Computed values

HSE06 run on α-BeCl2 (space group Ibam) finished: calculated Eg = 7.85 eV
r2SCAN+D4 run on LiI (space group Fm-3m, cubic) finished: mass density = 4.15 g/cc, energy relative to competing phases = 13 meV per atom; vs observed: density 4.06 g/cm³ (298 K)
optB86b-vdW run on BSe (space group R-3m, rhombohedral) finished: mass density = 4.57 g/cc, energy relative to competing phases = 13 meV per atom
HSE06, on the structure from r2SCAN+U, of the electrons alone, at long wavelengths run on orthorhombic CaMoO3 finished: birefringence magnitude = 0.146, index of refraction = 2.573
PBEsol with the coupling to phonons run on NbBe2C2 (space group P63/mmc) finished: Sommerfeld constant γ = 8.17 mJ/(mol K²)
r2SCAN run on VMnRuRh (space group F-43m, cubic) finished: mass density = 9.40 g/cc, total DOS at the Fermi energy = 0.24 per eV per atom
r2SCAN run on 4H-Ag (space group P63/mmc) finished: mass density = 10.35 g/cc, energy relative to competing phases = 3 meV per atom, crystal binding energy relative to isolated atoms = 2.87 eV/atom, total DOS at the Fermi energy = 0.26 per eV per atom; vs observed: Ag (Fm-3m): cohesive energy 284.9 kJ/mol (heat of sublimation); Ag (phase not stated): density 10.5 g/cm³ (293 K, cubic)
r2SCAN+rVV10 run on BaZnSb2 (space group I4/mmm, tetragonal) finished: mass density = 6.23 g/cc, energy relative to competing phases = 7 meV per atom, crystal binding energy relative to isolated atoms = 3.12 eV/atom, total DOS at the Fermi energy = 0.13 per eV per atom; vs observed: density 6.12 g/cm³ (SrZnBi2 type, single crystal, X-ray density, X-ray diffraction)